Computed values

Task: estimate the linear response in r2SCAN result for Cu₇Ag (Fm-3m, No. 225).
Answer: EPC constant λ (r2SCAN, SOC-corrected where applicable) 0.14

Q: What does linear response in r2SCAN give for Y2In3 (Fdd2)?
A: The EPC constant λ (r2SCAN, SOC-corrected where applicable) is 0.44.

Task: estimate the linear response in r2SCAN result for Y₂Cu₂Si₃ (Cmcm, No. 63).
Answer: EPC constant λ (r2SCAN, SOC-corrected where applicable) 0.22

Task: estimate the linear response in r2SCAN result for TiV2Mo3B4 (Amm2).
Answer: EPC constant λ (r2SCAN, SOC-corrected where applicable) 0.23

Q: What does linear response in r2SCAN give for MgAg₂In (Fm-3m, No. 225)?
A: The EPC constant λ (r2SCAN, SOC-corrected where applicable) is 0.31.

Q: What does linear response in r2SCAN give for Sc₃SiS₂ (Immm, No. 71)?
A: The EPC constant λ (r2SCAN, SOC-corrected where applicable) is 0.23.

Task: estimate the linear response in r2SCAN result for TiGaAl₂ (I4/mmm, No. 139).
Answer: EPC constant λ (r2SCAN, SOC-corrected where applicable) 0.19

Task: estimate the linear response in r2SCAN result for KPd₂In₃ (Cmcm, No. 63).
Answer: EPC constant λ (r2SCAN, SOC-corrected where applicable) 0.42

Task: estimate the linear response in r2SCAN result for Pd₂Zn (I4/mmm, No. 139).
Answer: EPC constant λ (r2SCAN, SOC-corrected where applicable) 0.12

Task: estimate the linear response in r2SCAN result for La₂Zn₁₇ (R-3m, No. 166).
Answer: EPC constant λ (r2SCAN, SOC-corrected where applicable) 0.27